DFT results

At the HSE12 level, the (100) surface of SnTaO3 (space group C2) (7.7 Å film) shows a calculated smallest direct gap of 1.328 eV.

According to r2SCAN+D3(BJ), a two-dimensional (2D) nanosheet of ScOCl (scandium oxychloride) (space group Pmmn, No. 59) (1 layer) has a calculated smallest direct gap of 4.851 eV.

According to HSE06 hybrid DFT, the Ba<sub>3</sub>Lu<sub>2</sub>O<sub>6</sub> (101) surface (space group I4/mmm, No. 139) (4.2 Å film) has a calculated smallest direct gap of 3.726 eV.

According to HSE06 hybrid DFT, the ScCuSe<sub>2</sub> (11-20) surface (space group P3m1, No. 156) (15.5 Å film) has a calculated smallest direct gap of 1.962 eV.

According to HISS, the (100) surface of AcHO2 (space group P21) (4.2 Å film) has a calculated smallest direct gap of 4.957 eV.

At the DFT-LDA level, the NaRhS<sub>2</sub> (11-20) surface (space group P-3m1, No. 164) (9.0 Å film) (remark: doubtful: the gap is so narrow that the bands may be crossed or inverted) shows a calculated smallest direct gap of 0.165 eV.

At the HISS+SOC level, the KInTe<sub>2</sub> (100) surface (space group I4/mcm, No. 140) (12.8 Å film) shows a calculated smallest direct gap of 2.190 eV.

According to HSE06+D3(BJ), a sheet of Bi2In2Sb2Te9 (space group C2/m) (2 layers) has a calculated smallest direct gap of 0.774 eV.

According to DFT (PBEsol), the (100) surface of Ga5P3As2 (space group Imm2) (7.8 Å film) has a calculated smallest direct gap of 1.060 eV. In the lab, GaP0.6As0.4 (alloy, F-43m) shows a smallest direct gap of 2.16 eV (polycrystal, 1e+17 carriers per cm³, 300 K, electroreflectance).

According to HSE06 hybrid DFT, the K<sub>2</sub>NaTiOF<sub>5</sub> (100) surface (space group I4mm, No. 107) (11.7 Å film) has a calculated smallest direct gap of 5.988 eV.

According to GW (G0W0 from PBEsol), ilmenite-type SnTiO<sub>3</sub> has a calculated smallest direct gap of 3.106 eV.

At the HSE06 hybrid DFT level, ordered InSe<sub>0.5</sub>S<sub>0.5</sub> (space group Pmn2<sub>1</sub>, No. 31) shows a calculated smallest direct gap of 2.352 eV.

At the HSE06 hybrid DFT level, the CsICl<sub>6</sub> (11-20) surface (space group R-3m, No. 166) (20.0 Å film) shows a calculated smallest direct gap of 3.095 eV.

According to DFT-LDA, the Sc<sub>2</sub>CSe (11-20) surface (space group R3m, No. 160) (5.6 Å film) has a calculated smallest direct gap of 0.971 eV.

According to DFT-LDA, the (001) surface of ScAsSe (space group Pnma) (9.0 Å film) has a calculated smallest direct gap of 0.281 eV.

According to HSE06 hybrid DFT, the GaAlSSe<sub>2</sub> (010) surface (space group Cc, No. 9) (23.0 Å film) has a calculated smallest direct gap of 3.057 eV.

At the HSE06 hybrid DFT level, the (100) surface plane of HfGeO<sub>4</sub> (hafnium germanate) (space group P-42<sub>1</sub>m, No. 113) (6.9 Å film) shows a calculated smallest direct gap of 5.016 eV.

At the GW (G0W0 from r2SCAN) level, Li<sub>2</sub>BaGeO<sub>4</sub> (space group I-42m, No. 121) shows a calculated smallest direct gap of 6.208 eV.

According to HSE06+D3, a two-dimensional (2D) nanosheet of ScSb<sub>3</sub>Se<sub>4</sub>Te<sub>2</sub> (space group Pm, No. 6) (2 layers) has a calculated smallest direct gap of 0.632 eV.

At the HSE06 hybrid DFT level, the ordered CsCl<sub>0.75</sub>Br<sub>0.25</sub> (100) surface (space group I4/mmm, No. 139) (3.5 Å film) shows a calculated smallest direct gap of 5.168 eV.

According to HISS, the MgCdZnSe<sub>3</sub> (11-20) surface (space group P3m1, No. 156) (10.4 Å film) has a calculated smallest direct gap of 3.092 eV.

According to HSE06 hybrid DFT, the ScSeS (100) surface (space group P2<sub>1</sub>, No. 4) (14.7 Å film) (remark: doubtful: the cells may differ in a second way, such as a distortion that only some of them made, so their differences needn't come from the stated change) has a calculated smallest direct gap of 1.391 eV.

According to HISS, the ordered Cd<sub>0.5</sub>Zn<sub>0.5</sub>S (110) surface (space group Pmc2<sub>1</sub>, No. 26) (3.4 Å film) has a calculated smallest direct gap of 3.840 eV.

At the HSE12s level, the AgHS (110) surface (space group Ama2, No. 40) (8.6 Å film) shows a calculated smallest direct gap of 3.026 eV.